Formula, Symmetry, Theory, Remark, Mixing enthalpy with respect to P1 KHTe and P1 KHS [meV/atom]
monoclinic K2H2TeS, "Cm, #8", r2SCAN meta-GGA, doubtful, 8.200